DFT results

According to HSE06, Sc/F co-substituted polar orthorhombic Hf₀.₅Zr₀.₅O₂, Sc at 3.12% of the cation sublattice and F at 1.56% of the anion sublattice (σ = 0, Zr₁₆Hf₁₅ScO₆₃F SQS (one configuration), monodomain, direction 1 = longest axis, direction 3 = +P defined from the fluorite structure) (remark: not checked against measurements) has an elastic tensor component C11 of 365 GPa, an elastic tensor component C22 of 409 GPa, an elastic tensor component C33 of 403 GPa, an elastic tensor component C23 of 131 GPa, an elastic tensor component C13 of 103 GPa and an elastic tensor component C12 of 139 GPa.